ZrSn₃Se₇S (space group Cm) was studied in PET-MAD-S 1.6+D3(BJ) (machine-learned potential), where its average volume per atom equals 26 Å3/atom.
A (001)-oriented slab of Ni₂Cu₃ (~13 Å thick ({110} of the parent cubic lattice), outermost Ni replaced by Pt) was studied in PW91, where its work function equals 5.3 eV.